Calculated properties

Crystal; Space group; Case; Method; Result; experiment
Ba3Rh(CN)3; P63/m; -; DFT-HSE06; "theoretical smallest direct gap 1.55 eV; theoretical band gap in the presence of spin-orbit coupling 0.97 eV"; -
monoclinic Nb15VN20; Cm; -; DFT (LDA); cell volume per atom 10.7 Å3/atom; -
monoclinic Sr7Cu16ZnO24; C2; -; r2SCAN+U; net spin moment 0.00 μB/atom; -
hexagonal ordered In0.25Al0.75Te; P63mc; -; DFT-r2SCAN; ΔHf -0.46 eV atom⁻¹; -
monoclinic CdS2O7; P21/c; -; DFT-r2SCAN; "volumetric mass density 3.42 g/cc; energy relative to the most stable decomposition products -48 meV per atom; cohesive energy 4.10 eV atom⁻¹"; -
Bi2Sn2O7; Cc; -; DFT-HSE06; "theoretical smallest direct gap 3.77 eV; theoretical band gap in the presence of spin-orbit coupling 3.35 eV"; Bi2Sn2O7 (phase not stated): optical gap 2.75 eV (Tauc plot, hydrothermal powder, UV-vis diffuse reflectance)
orthorhombic V2BC; Cmcm; -; DFT-r2SCAN; "volumetric mass density 5.69 g/cc; energy relative to the most stable decomposition products 46 meV per atom; cohesive energy 6.51 eV atom⁻¹; electronic density of states at the Fermi level N(EF) 0.49 per eV per atom"; -
hexagonal Sc2BiSe (10-11) surface; P-6m2; -; r2SCAN+rVV10; surface energy 1.03 J/m2; -
monoclinic Rb2Pb2Se3; C2/c; -; r2SCAN+rVV10; cell volume per atom 34.2 Å3/atom; -
Cu16Cd7ZnSi8S32; Cm; -; DFT-HSE06; ΔHf -0.66 eV atom⁻¹; -
tetragonal CuInGeSe4; I-4; -; DFT-HSE06; theoretical bandgap energy 1.58 eV; CuInGeSe4 (tetragonal): band gap 1.26 eV
cubic AgIn5S8; F-43m; -; the study of doping limits (r2SCAN+rVV10, against HSE06's band edges); "upper limit of the Fermi level under n-type doping, measured down from the CBM -0.713 eV; p-type doping limit above the VBM 0.70 eV"; -
Zr3Sn4Sb2; C2; (201) surface, slab: large; RPBE; DFT-RPBE OH adsorption energy -1.30 eV; -
antiperovskite La3AlC (100) surface; -; -; r2SCAN+rVV10; surface energy 0.86 J/m2; -
orthorhombic MgNiGa4; Cmcm; -; DFT-r2SCAN; cell volume per atom 16.0 Å3/atom; -
rhombohedral ordered ZnTe0.5Se0.5 (11-20) surface; R3m; -; DFT-r2SCAN; surface energy 0.30 J/m2; -